With TPSS, we obtain for AuAg (P-6m2) an energy of formation of 0.0 eV/atom. Measurements on Ag0.5Au0.5 (alloy, Fm-3m) find a formation enthalpy of -0.95 kcal/mol (solid solution).
With GGA-PBEsol, we obtain for LiCuSc2S4 (I-42m) a static permittivity of 10.